Computed values

Crystal, Symmetry, System, Theory, Remark, ²⁹Si a_iso [MHz], Anisotropic part b of the silicon-29 hyperfine interaction (where A∥ = a + 2b) [MHz]
zinc-blende Si0.5Ge0.5, No. 216, "P_Si-H_i associate, an ordered alloy, charge +1, spin 1/2, about C3v symmetry, nucleus: Si with 4 Ge at 2.36 to 2.40 Å, 2.36 Å from the atom with the most spin, mean of 3 alike", DD-PBE0 on HSE06 geometries, this charge is never the stable one; the isotropic part lacks core polarization, 8.53, -1.21